a-InGaZnO4 with interstitial O (at a site where it rests at charge 0 as a peroxide ion, with O bonded to Ga at 1.86 Å, and O bonded to Zn at 2.01 Å, In at 2.15 Å) was studied in HSE06 hybrid DFT (remark: a learned potential made the glass; not checked against measurements, and a related check on crystals missed; a single hole may be bound too weakly; one site in one model), where its charge-state transition level (0/−1) under the CBM equals 0.50 eV, its charge-state transition level (−1/−2) under the CBM equals 1.37 eV, its charge-state transition level (0/−1) referenced to the VBM equals 2.07 eV and its charge-state transition level (−1/−2) referenced to the VBM equals 1.20 eV.